Relaxed structures from a DFT study of Cu on Ga's site at the P core of the Lomer edge dislocation in GaP (F-43m)

They can include metastable forms and reference structures, such as a clean host or a free molecule. Learned potentials proposed many of the starting structures, and made any amorphous part.

The defect in the dipole's cell (CuGa279P280), relaxed in r2SCAN:
560
Lattice="19.1433 -19.3605 -1.9294 19.1434 19.3605 1.9258 0 0 15.4207" pbc="T T T"
P 29.352 -4.613 -0.091
Ga 26.787 -0.622 -0.06
Ga 31.921 -0.62 -0.062
Ga 19.168 -17.298 -0.005
P 17.368 -15.858 -0.003
P 21.185 -15.915 -0.006
Ga 19.669 -11.766 -0.005
Ga 23.508 -11.801 -0.006
Ga 15.916 -11.671 -0.005
Ga 12.149 -11.51 -0.003
P 25.499 -10.455 -0.006
P 21.603 -10.386 -0.005
P 10.208 -10.253 -0.001
P 14.08 -10.259 -0.004
P 17.825 -10.332 -0.006
Ga 8.281 -6.417 0.002
Ga 12.125 -6.416 -0.004
Ga 15.885 -6.305 -0.007
Ga 19.615 -6.22 -0.004
Ga 23.486 -6.196 -0.006
Ga 27.454 -6.088 0.003
Ga 31.249 -6.088 0.005
P 10.206 -5.169 0
P 6.451 -5.023 0.004
P 13.958 -5.02 -0.005
P 17.67 -4.839 -0.003
P 21.484 -4.825 -0.004
P 25.38 -4.768 -0.012
P 33.323 -4.769 -0.012
Ga 8.984 -1.198 0.001
Ga 11.412 -1.199 -0.001
Ga 5.312 -0.788 0
Ga 15.095 -0.789 -0.001
Ga 1.46 -0.71 -0.002
Ga 18.954 -0.711 -0.002
Ga 22.845 -0.667 -0.008
Ga 35.86 -0.665 -0.011
P 18.78 -18.642 1.923
Ga 17.589 -14.505 1.924
Ga 21.402 -14.549 1.922
P 23.411 -13.203 1.921
P 19.547 -13.133 1.922
P 15.836 -12.992 1.923
Ga 10.207 -8.965 1.926
Ga 14.078 -8.968 1.923
Ga 17.837 -8.993 1.921
Ga 21.618 -8.995 1.922
Ga 25.503 -9.022 1.925
Ga 29.351 -9.029 1.929
P 8.271 -7.704 1.929
P 12.145 -7.704 1.924
P 15.952 -7.62 1.922
P 19.701 -7.589 1.923
P 23.543 -7.611 1.921
P 27.421 -7.57 1.919
Ga 10.195 -3.893 1.927
Ga 6.557 -3.713 1.933
Ga 13.844 -3.71 1.921
Ga 17.48 -3.482 1.924
Ga 21.306 -3.45 1.922
Ga 25.25 -3.376 1.912
Ga 33.455 -3.376 1.911
Ga 29.354 -3.301 1.87
P 8.446 -2.438 1.927
P 11.953 -2.44 1.929
P 4.904 -2.127 1.927
P 15.505 -2.127 1.927
P 19.293 -2.061 1.926
P 23.156 -2.03 1.922
P 35.547 -2.029 1.919
P 27.165 -1.934 1.909
P 31.54 -1.933 1.908
Ga 7.862 1.831 1.926
Ga 12.541 1.827 1.929
Ga 3.886 2.017 1.925
Ga 16.523 2.013 1.929
Ga 20.389 2.06 1.927
Ga 24.172 2.116 1.921
Ga 34.532 2.118 1.916
Ga 27.703 2.558 1.912
Ga 31.002 2.56 1.911
P 10.206 2.98 1.927
P 5.994 3.327 1.924
P 14.416 3.32 1.931
P 18.371 3.44 1.931
P 22.191 3.5 1.931
P 25.761 3.768 1.926
P 32.943 3.77 1.923
P 29.351 4.113 1.923
Ga 8.276 7.423 1.927
Ga 12.139 7.422 1.928
Ga 16.048 7.556 1.93
Ga 19.888 7.59 1.931
Ga 23.643 7.687 1.929
Ga 27.411 7.85 1.926
P 10.207 8.883 1.926
P 14.059 8.904 1.926
P 17.954 8.97 1.93
P 21.733 9.024 1.931
P 25.48 9.1 1.929
Ga 19.942 13.139 1.928
Ga 23.668 13.052 1.931
Ga 16.074 13.164 1.925
P 18.074 14.534 1.925
P 21.886 14.52 1.927
P 21.182 -15.917 3.849
Ga 19.667 -11.767 3.849
P 21.602 -10.387 3.849
P 17.824 -10.333 3.849
Ga 15.885 -6.304 3.848
Ga 23.472 -6.209 3.85
Ga 27.395 -6.139 3.849
Ga 31.31 -6.139 3.849
P 25.368 -4.773 3.849
P 33.335 -4.773 3.849
Ga 22.849 -0.674 3.85
Ga 35.855 -0.672 3.847
Ga 26.798 -0.599 3.836
Ga 31.908 -0.598 3.834
P 34.039 0.791 3.847
P 28.232 1.289 3.85
P 30.473 1.29 3.849
Ga 33.043 5.087 3.849
Ga 29.352 5.356 3.85
P 12.139 11.79 3.85
Ga 19.165 -17.3 3.851
P 17.363 -15.863 3.85
Ga 23.503 -11.807 3.85
Ga 15.915 -11.671 3.85
Ga 12.148 -11.51 3.853
P 25.495 -10.463 3.851
P 10.208 -10.252 3.854
P 14.079 -10.259 3.851
Ga 8.281 -6.416 3.857
Ga 12.125 -6.416 3.851
Ga 19.613 -6.221 3.851
P 10.206 -5.168 3.855
P 6.451 -5.022 3.859
P 13.958 -5.02 3.85
P 17.67 -4.838 3.852
P 21.482 -4.825 3.851
P 29.352 -4.669 3.854
Ga 8.984 -1.197 3.856
Ga 11.412 -1.199 3.854
Ga 5.31 -0.788 3.855
Ga 15.097 -0.789 3.854
Ga 1.455 -0.712 3.853
Ga 18.958 -0.713 3.854
P 7.418 0.507 3.852
P 12.99 0.501 3.858
P 3.511 0.67 3.852
P 16.901 0.666 3.857
P 20.779 0.717 3.855
P 24.665 0.789 3.851
Ga 10.206 4.454 3.855
Ga 6.158 4.715 3.852
Ga 14.251 4.711 3.858
Ga 18.153 4.807 3.858
Ga 21.97 4.853 3.858
Ga 25.662 5.086 3.853
P 8.25 5.966 3.853
P 12.164 5.965 3.855
P 16.144 6.151 3.857
P 20.011 6.222 3.859
P 23.724 6.366 3.857
P 27.421 6.571 3.854
P 31.283 6.572 3.851
Ga 14.056 10.337 3.857
Ga 17.939 10.363 3.857
Ga 21.719 10.364 3.858
Ga 25.479 10.391 3.857
P 16.016 11.747 3.853
P 23.605 11.737 3.858
P 19.856 11.768 3.856
Ga 18.253 15.911 3.851
Ga 22.073 15.878 3.855
P 20.262 17.299 3.852
P 18.78 -18.642 5.78
Ga 21.401 -14.551 5.777
Ga 17.588 -14.505 5.777
P 23.409 -13.206 5.777
P 19.546 -13.134 5.776
P 15.836 -12.992 5.778
Ga 10.207 -8.965 5.782
Ga 14.077 -8.968 5.778
Ga 17.837 -8.993 5.777
Ga 21.615 -8.998 5.778
Ga 25.496 -9.03 5.779
P 8.271 -7.704 5.785
P 12.145 -7.703 5.779
P 15.952 -7.62 5.777
P 19.701 -7.589 5.779
P 23.541 -7.614 5.779
P 27.42 -7.574 5.78
Ga 10.196 -3.893 5.782
Ga 6.556 -3.713 5.788
Ga 13.845 -3.71 5.776
Ga 17.481 -3.483 5.78
Ga 21.306 -3.453 5.781
Ga 25.244 -3.382 5.781
Ga 33.461 -3.382 5.78
Ga 29.354 -3.251 5.78
P 8.446 -2.438 5.782
P 11.954 -2.44 5.784
P 4.903 -2.127 5.782
P 15.506 -2.127 5.782
P 19.295 -2.062 5.782
P 23.157 -2.031 5.782
P 35.545 -2.031 5.779
P 27.161 -1.931 5.781
P 31.543 -1.93 5.78
Ga 7.86 1.83 5.78
Ga 12.543 1.826 5.784
Ga 3.883 2.015 5.78
Ga 16.526 2.012 5.784
Ga 20.393 2.058 5.783
Ga 24.181 2.11 5.783
Ga 34.523 2.113 5.778
Ga 27.704 2.563 5.78
Ga 31.001 2.564 5.78
P 10.206 2.978 5.782
P 5.992 3.325 5.778
P 14.418 3.319 5.786
P 18.374 3.439 5.785
P 22.197 3.495 5.785
P 25.762 3.77 5.782
P 32.942 3.771 5.778
P 29.352 4.116 5.78
Ga 8.273 7.415 5.782
Ga 12.141 7.415 5.784
Ga 16.052 7.55 5.786
Ga 19.889 7.589 5.786
Ga 23.644 7.687 5.784
Ga 27.412 7.849 5.782
P 10.208 8.873 5.782
P 14.063 8.896 5.783
P 17.955 8.968 5.785
P 21.734 9.024 5.786
P 25.481 9.1 5.784
Ga 19.944 13.138 5.784
Ga 23.668 13.052 5.786
Ga 16.088 13.151 5.781
P 18.076 14.534 5.781
P 21.886 14.52 5.782
Ga 19.168 -17.298 7.708
P 17.368 -15.858 7.704
P 21.185 -15.916 7.705
Ga 19.667 -11.767 7.704
Ga 23.503 -11.807 7.705
Ga 15.915 -11.671 7.706
Ga 12.149 -11.51 7.708
P 25.495 -10.463 7.707
P 21.602 -10.387 7.706
P 10.208 -10.253 7.709
P 14.079 -10.259 7.706
P 17.824 -10.332 7.705
Ga 8.281 -6.416 7.713
Ga 12.125 -6.416 7.707
Ga 15.885 -6.305 7.704
Ga 19.613 -6.221 7.707
Ga 23.472 -6.209 7.709
Ga 27.395 -6.139 7.711
Ga 31.31 -6.139 7.712
P 10.206 -5.168 7.71
P 6.451 -5.022 7.714
P 13.959 -5.02 7.706
P 17.67 -4.838 7.708
P 21.482 -4.826 7.709
P 25.368 -4.773 7.712
P 33.335 -4.774 7.712
P 29.352 -4.669 7.707
Ga 8.984 -1.197 7.711
Ga 11.412 -1.199 7.709
Ga 5.309 -0.788 7.711
Ga 15.097 -0.789 7.709
Ga 1.455 -0.712 7.71
Ga 18.958 -0.713 7.711
Ga 22.849 -0.674 7.714
Ga 35.855 -0.672 7.711
Ga 26.798 -0.599 7.726
Ga 31.908 -0.598 7.725
P 7.418 0.507 7.707
P 12.99 0.501 7.714
P 3.51 0.67 7.708
P 16.901 0.666 7.713
P 20.779 0.717 7.712
P 24.665 0.789 7.714
P 34.039 0.791 7.709
P 28.232 1.289 7.711
P 30.473 1.29 7.711
Ga 10.206 4.452 7.71
Ga 6.157 4.713 7.707
Ga 14.252 4.708 7.713
Ga 18.154 4.806 7.713
Ga 21.971 4.852 7.712
Ga 25.662 5.086 7.712
Ga 33.043 5.087 7.708
Ga 29.352 5.356 7.71
P 8.249 5.962 7.709
P 12.164 5.962 7.711
P 16.146 6.149 7.713
P 20.011 6.221 7.713
P 23.724 6.366 7.712
P 27.421 6.571 7.709
P 31.283 6.572 7.706
Ga 10.208 10.321 7.71
Ga 14.063 10.33 7.711
Ga 17.942 10.36 7.713
Ga 21.72 10.363 7.714
Ga 25.479 10.391 7.712
P 16.018 11.745 7.711
P 23.605 11.737 7.713
P 12.14 11.786 7.71
P 19.857 11.768 7.712
Ga 18.253 15.908 7.71
Ga 22.073 15.877 7.71
P 20.26 17.299 7.708
P 18.787 -18.64 9.635
Ga 17.591 -14.503 9.633
Ga 21.404 -14.548 9.633
P 23.412 -13.203 9.634
P 19.548 -13.132 9.632
P 15.837 -12.992 9.633
Ga 10.207 -8.965 9.637
Ga 14.078 -8.968 9.633
Ga 17.837 -8.993 9.632
Ga 21.618 -8.995 9.634
Ga 25.503 -9.022 9.633
Ga 29.351 -9.029 9.632
P 8.27 -7.705 9.64
P 12.145 -7.704 9.635
P 15.952 -7.62 9.632
P 19.701 -7.59 9.634
P 23.543 -7.611 9.638
P 27.421 -7.57 9.641
Ga 10.195 -3.893 9.637
Ga 6.557 -3.713 9.643
Ga 13.845 -3.71 9.632
Ga 17.48 -3.482 9.636
Ga 21.306 -3.45 9.639
Ga 25.25 -3.376 9.649
Ga 33.455 -3.376 9.649
P 8.446 -2.438 9.637
P 11.954 -2.44 9.639
P 4.904 -2.127 9.638
P 15.505 -2.126 9.638
P 19.294 -2.061 9.639
P 23.156 -2.03 9.641
P 35.547 -2.029 9.639
Ga 7.861 1.83 9.636
Ga 12.542 1.826 9.64
Ga 3.885 2.016 9.636
Ga 16.524 2.013 9.64
Ga 20.39 2.06 9.64
Ga 24.172 2.116 9.645
Ga 34.532 2.118 9.64
Ga 27.703 2.558 9.649
Ga 31.002 2.56 9.648
P 10.206 2.978 9.638
P 5.993 3.326 9.635
P 14.417 3.319 9.642
P 18.371 3.44 9.642
P 22.191 3.499 9.638
P 25.761 3.768 9.638
P 32.942 3.77 9.634
P 29.351 4.113 9.637
Ga 8.273 7.415 9.636
Ga 12.141 7.415 9.638
Ga 16.052 7.55 9.64
Ga 19.889 7.589 9.641
Ga 23.643 7.687 9.64
Ga 27.412 7.849 9.637
P 10.207 8.873 9.638
P 14.063 8.895 9.639
P 17.955 8.968 9.641
P 21.734 9.024 9.641
P 25.481 9.1 9.639
Ga 19.944 13.138 9.64
Ga 23.668 13.052 9.642
Ga 16.088 13.151 9.64
P 18.076 14.534 9.639
P 21.886 14.52 9.638
Ga 29.354 -3.301 9.691
P 27.165 -1.934 9.653
P 31.541 -1.933 9.652
Ga 19.171 -17.296 11.562
P 17.371 -15.856 11.561
P 21.187 -15.914 11.56
Ga 19.669 -11.766 11.56
Ga 23.508 -11.801 11.561
Ga 15.916 -11.671 11.561
Ga 12.149 -11.51 11.563
P 25.5 -10.455 11.564
P 21.604 -10.386 11.561
P 10.208 -10.253 11.565
P 14.08 -10.259 11.561
P 17.825 -10.332 11.56
Ga 8.281 -6.417 11.567
Ga 12.125 -6.416 11.562
Ga 15.885 -6.305 11.559
Ga 19.615 -6.22 11.562
Ga 23.486 -6.197 11.565
Ga 27.454 -6.088 11.557
Ga 31.25 -6.088 11.557
P 10.206 -5.169 11.565
P 6.451 -5.023 11.569
P 13.958 -5.02 11.561
P 17.67 -4.839 11.563
P 21.484 -4.825 11.565
P 25.38 -4.768 11.573
P 33.323 -4.769 11.573
Ga 8.984 -1.198 11.566
Ga 11.412 -1.2 11.565
Ga 5.312 -0.788 11.566
Ga 15.095 -0.789 11.565
Ga 1.46 -0.71 11.566
Ga 18.954 -0.711 11.566
Ga 22.845 -0.667 11.572
Ga 35.86 -0.665 11.568
Ga 26.787 -0.622 11.622
Ga 31.921 -0.62 11.62
P 7.42 0.508 11.563
P 12.989 0.502 11.569
P 3.514 0.671 11.563
P 16.898 0.667 11.568
P 20.772 0.719 11.567
P 24.656 0.799 11.566
P 34.048 0.801 11.561
P 28.231 1.274 11.567
P 30.474 1.275 11.566
Ga 10.206 4.455 11.565
Ga 6.159 4.715 11.563
Ga 14.251 4.711 11.569
Ga 18.152 4.808 11.569
Ga 21.968 4.854 11.567
Ga 25.661 5.085 11.567
Ga 33.044 5.086 11.563
Ga 29.352 5.357 11.564
P 8.25 5.966 11.565
P 12.163 5.965 11.568
P 16.143 6.152 11.57
P 20.009 6.223 11.569
P 23.723 6.366 11.567
P 27.42 6.571 11.564
P 31.284 6.572 11.561
Ga 14.056 10.337 11.565
Ga 17.939 10.363 11.569
Ga 21.719 10.364 11.569
Ga 25.479 10.391 11.567
P 16.016 11.747 11.569
P 23.604 11.737 11.568
P 12.139 11.79 11.571
P 19.856 11.768 11.567
Ga 18.253 15.911 11.568
Ga 22.073 15.878 11.566
P 20.262 17.299 11.564
P 29.352 -4.613 11.652
P 18.787 -18.639 13.489
Ga 17.591 -14.503 13.489
Ga 21.404 -14.548 13.488
P 23.413 -13.202 13.488
P 19.549 -13.132 13.488
P 15.837 -12.992 13.489
Ga 10.207 -8.965 13.492
Ga 14.078 -8.968 13.488
Ga 17.838 -8.993 13.487
Ga 21.621 -8.993 13.488
Ga 25.514 -9.007 13.49
Ga 29.352 -9.013 13.491
P 8.27 -7.705 13.495
P 12.145 -7.704 13.49
P 15.953 -7.62 13.487
P 19.702 -7.589 13.489
P 23.545 -7.609 13.49
P 27.428 -7.549 13.491
Ga 10.195 -3.894 13.492
Ga 6.558 -3.714 13.498
Ga 13.843 -3.711 13.487
Ga 17.477 -3.482 13.49
Ga 21.304 -3.446 13.491
Ga 25.283 -3.334 13.491
Ga 33.421 -3.332 13.49
Cu 29.353 -3.207 13.491
P 8.447 -2.438 13.492
P 11.953 -2.44 13.494
P 4.906 -2.126 13.493
P 15.503 -2.126 13.493
P 19.289 -2.061 13.493
P 23.15 -2.03 13.492
P 27.222 -1.971 13.491
P 31.482 -1.97 13.49
P 35.552 -2.029 13.489
Ga 7.863 1.831 13.491
Ga 12.54 1.827 13.495
Ga 3.887 2.017 13.491
Ga 16.522 2.014 13.495
Ga 20.387 2.061 13.494
Ga 24.168 2.116 13.493
Ga 34.536 2.119 13.488
Ga 27.704 2.557 13.491
Ga 31 2.558 13.49
P 10.206 2.98 13.494
P 5.995 3.327 13.49
P 14.415 3.321 13.498
P 18.369 3.441 13.497
P 22.189 3.501 13.495
P 25.761 3.767 13.492
P 32.943 3.769 13.489
P 29.352 4.114 13.49
Ga 8.276 7.423 13.492
Ga 12.138 7.422 13.494
Ga 16.048 7.556 13.497
Ga 19.888 7.59 13.497
Ga 23.643 7.687 13.495
Ga 27.411 7.849 13.492
P 10.207 8.883 13.494
P 14.059 8.904 13.497
P 17.954 8.97 13.497
P 21.733 9.024 13.496
P 25.48 9.1 13.494
Ga 19.942 13.139 13.495
Ga 23.668 13.052 13.497
Ga 16.074 13.164 13.496
P 18.074 14.534 13.494
P 21.886 14.52 13.493
P 7.42 0.508 15.418
P 12.989 0.502 15.424
P 3.515 0.671 15.418
P 16.898 0.668 15.423
P 20.772 0.719 15.421
P 24.656 0.799 15.42
P 34.048 0.801 15.416
P 28.231 1.275 15.415
P 30.474 1.275 15.415
Ga 10.206 4.457 15.421
Ga 6.16 4.717 15.418
Ga 14.25 4.712 15.424
Ga 18.151 4.809 15.424
Ga 21.968 4.854 15.423
Ga 25.661 5.085 15.418
Ga 33.044 5.086 15.414
Ga 29.352 5.357 15.416
P 8.251 5.968 15.42
P 12.163 5.968 15.422
P 16.143 6.153 15.424
P 20.009 6.223 15.425
P 23.723 6.366 15.422
P 27.42 6.571 15.419
P 31.284 6.572 15.416
Ga 14.045 10.353 15.422
Ga 17.936 10.365 15.423
Ga 21.718 10.364 15.424
Ga 25.479 10.391 15.422
P 16.013 11.75 15.422
P 23.604 11.737 15.424
P 12.131 11.812 15.421
P 19.855 11.768 15.422
Ga 18.255 15.915 15.42
Ga 22.076 15.878 15.421
P 20.267 17.3 15.418
